OFR2 predicts that L11 CuNi in R-3m, rhombohedral (remark: the magnetic order is undecided) has a largest atomic moment of 0.21 μB, a magnetisation of 0.00 T, a size of the spin polarisation at Fermi level of 0.00 % and a lead of parallel spins over the best other order of -1 meV per magnetic atom.
Boltzmann equation in r2SCAN gives cubic Hf3SiO8 in P-43m, cubic a share of the lattice thermal conductivity that is tunnelling between modes at 300 K by the Boltzmann equation in r2SCAN of 6.33 %, a ratio of the best direction's lattice thermal conductivity to the worst's at 300 K by the Boltzmann equation in r2SCAN of 1.00, a lattice thermal conductivity in r2SCAN at 300 K in the worst direction of 6.40 W/(m K), a mean width of the phonons, as a share of their frequency, at 300 K by the Boltzmann equation in r2SCAN of 1.92 % and a mean lattice thermal conductivity at 300 K by the Boltzmann equation in r2SCAN of 6.40 W/(m K).
PBEsol gives Ba5Al6O14 in Cmc21 (temperature: 300) a lattice thermal conductivity in its best direction at 300 K by the Boltzmann equation in PBEsol of 2.94 W/(m K), a mean lattice thermal conductivity with one isotope of each element at 300 K by the Boltzmann equation in PBEsol of 2.54 W/(m K), a share of the heat-carrying phonons' scattering that is by four-phonon collisions at 300 K by the Boltzmann equation in PBEsol of 6.5 %, a free path beyond which half of the heat is carried at 300 K by the Boltzmann equation in PBEsol of 44.4 nm, a lattice thermal conductivity along a at 300 K by the Boltzmann equation in PBEsol of 2.55 W/(m K) and a lattice thermal conductivity along b at 300 K by the Boltzmann equation in PBEsol of 2.94 W/(m K).
PBEsol predicts that the (011) surface of MnP-type PdGe in Pnma has a work function of 4.62 eV.